InCoTiHf (space group P4mm) by r²SCAN => C11 174 GPa, C12 81.4 GPa, C13 111 GPa, C33 155 GPa, C44 66.6 GPa, C66 80.2 GPa
AuBa<sub>2</sub>Sb<sub>2</sub> (space group C2/m) by r2SCAN+rVV10 => volume per atom 34.2 Å3/atom
SnPbCa<sub>2</sub>Te<sub>4</sub> (space group I4/mmm) by r2SCAN+rVV10 shifted to the HSE06 gap => calculated energy difference ΔE (absorption onset minus band gap) 0.14 eV, threshold energy for direct absorption of 10 per micrometer 1.41 eV, direct-transition absorption coefficient α(589 nm) 71 per μm, theoretical maximum power conversion efficiency of a 0.5 μm thick solar cell from direct absorption 22.0 %
Y2Mo4Cu3C3 (space group C2/c) by r²SCAN => volume per atom 14.1 Å3/atom